Calculated properties

orthorhombic Al₂Zn₂Zr in Cmmm; DFT (r2SCAN); average volume per atom 16.2 Å³ per atom